Calculated properties

Q: What does r²SCAN give for a (221)-oriented surface of Zr<sub>3</sub>GeSi [No. 65]?
A: The WF is 4.0 eV.

Q: What does perturbation theory (r²SCAN) give for InGeTe<sub>3</sub> [No. 148] (temperature: 600, bands: hse06, carriers: electrons, doping: 19)?
A: The electronic contribution to the dielectric constant as entered in AMSET is 11.8.

Q: What does HSE06 give for Cs<sub>2</sub>HfS<sub>3</sub> [No. 63]?
A: The calculated energy band gap is 2.9 eV.

Q: What does derived from Eliashberg theory (on r²SCAN's linear response, with PBEsol's spin-orbit correction) give for ordered Hf<sub>0.5</sub>Zr<sub>0.5</sub>B<sub>2</sub> [No. 47]?
A: The pair-breaking current density in the absence of defects is 0.00 MA/cm².